Simulation summary

crystal, symmetry, case, functional, outward relaxation of surface O atoms relative to the slab center [Å]
Gd2W4O15, P21/c, "(001) surface, ending in O over Gd and O", DFT (r2SCAN), 0.10